Computed values

r²SCAN predicts that an O atom (bonded to 1 In, 1 Ga and 1 Zn; to 1 In and 2 Ga without the defect; 3.78 Å from the defect) at interstitial H (charge -1; as a hydroxyl; nearest metals Zn at 2.3 Å, Ga at 2.3 Å, In at 2.6 Å, In at 2.8 Å and In at 2.8 Å) in reduced-density amorphous InGaZnO4 (ρ = 4.75 g cm⁻³) (remark: not checked against measurements; a learned potential made the glass; it may ionize in a larger cell; metals trap two of the electrons, and in HSE06 such forms are almost never as stable as charge +1; includes a lasting rearrangement of the glass; without the cell's charged background, about 0.2 eV higher per unit of positive charge; with the core hole its sign may differ) has an initial-state O 1s binding-energy shift (relative to its element's mean in the defect-free film) of -0.11 eV and an initial-state O 1s binding-energy shift (relative to the same atom without the defect) of -0.32 eV.